Calculated properties

Crystal, Theory, Nearest surface Ir distance from adsorbate C [Å], "r_max(C–C), adsorbate-internal bonds [Å]", Longest C–H bond in the adsorbed species [Å]
CH2CH2CHC adsorbed on Ir(211), rev-vdW-DF2, 2.04, 1.53, 1.11